DFT results

We ran LDA on V3CrMn [Cmcm] (remark: doubtful: it includes the strain energy of another functional's geometry) and found that its E_f is -0.18 eV per atom. When Ce2Br5 [P2_1/m] is calculated with PBEsol, the E_f is -1.91 eV per atom. We ran SevenNet-0 (machine-learned potential) on NdCo2P2 [I4/mmm] and found that its E_f is -1.00 eV per atom. We ran r²SCAN on BaAg2O2 [I41/amd] and found that its E_f is -1.32 eV per atom.